1. perovskite SrHfO3 with 1 substitutional Sc_Hf and 1 interstitial H in 8 formula units, most favorable arrangement found, P1 symmetry, no external stress: HSE06 on r2SCAN+rVV10 geometries (remark: not checked against measurements) calculated band gap 5.82 eV
2. a-HfO2 (6.7 OH/nm²), reaction [C4H9S]* + Hf(MeCp)2Me(OMe) → Me* + [C4H9S]Hf(MeCp)2(OMe) (Hf(MeCp)2Me(OMe) = methoxo(methyl)bis(methylcyclopentadienyl)hafnium) at a full inhibitor layer of butanethiol (bound by BuSH + OH* → C4H9S* + H2O; 3.3 per nm²), 10 Pa gas pressure, 1.19 nm² cell: transition-state theory on HSE06-D3(BJ)//r2SCAN+rVV10 (remark: not checked against measurements; one patch of a glass that a learned potential made; with estimated vibrations) Arrhenius activation energy of the reaction from the adsorbed state (250 °C) 1.64 eV, log10 of the rate constant of the reaction from the adsorbed state in s⁻¹ (250 °C) -5.3, log10 of the reverse rate constant in s⁻¹ (250 °C) 8.9, log10 of the reaction probability per collision (250 °C) -14.7
3. low-density amorphous InGaZnO4 (4.75 g/cm³), O atom (bonded to 1 Ga and 2 Zn; 3.29 Å from the defect) at an O vacancy holding one H (charge +1; as H on metal; the missing O was bonded to 1 In and 3 Zn; nearest metals Zn at 1.9 Å, In at 1.9 Å, Zn at 2.0 Å, Zn at 3.1 Å and Zn at 3.2 Å): LAK on r2SCAN geometries (remark: such values missed their lab check; a learned potential made the glass) quadrupole coupling C_Q of ¹⁷O 4.33 MHz
4. amorphous Ga-Zn oxide (Ga:Zn = 1:5), O atom (neighbours Zn at 1.92 Å (which has 3 O), Zn at 1.93 Å (3 O), Zn at 1.93 Å (4 O), Zn at 2.28 Å (4 O); 3.29 Å from the defect) at an O vacancy (charge +1; the missing O was bonded to 4 Zn; nearest metals Zn at 1.8 Å, Zn at 2.3 Å, Zn at 2.5 Å, Zn at 2.7 Å and Zn at 3.1 Å): LAK on r2SCAN geometries (remark: not checked against measurements; a learned potential made the glass; it may ionize in a larger cell; this form is never the stable one in HSE06) isotropic ¹⁷O hyperfine coupling -37.6 MHz, principal ¹⁷O hyperfine value (smallest in size) -31.2 MHz, principal ¹⁷O hyperfine value (middle in size) -31.3 MHz, principal ¹⁷O hyperfine value (largest in size) -50.3 MHz